DFT results

V on Si's site with added H near the interface of nitrided SiO2 on the polar faces of 4H-SiC, 3.1 Å from interface 1 into the 4H-SiC, Si-face (0001) 4H-SiC in contact with nitrided SiO2 | HSE (remark: one site in one model; not checked against measurements) | thermodynamic charge-state transition energy (+2/+1) measured from the valence band top of 4H-SiC 0.68 eV | thermodynamic charge-state transition energy (+1/0) measured from the valence band top of 4H-SiC 1.31 eV | thermodynamic charge-state transition energy (0/-1) measured from the valence band top of 4H-SiC 2.25 eV | thermodynamic charge-state transition energy (-1/-2) measured from the valence band top of 4H-SiC 2.33 eV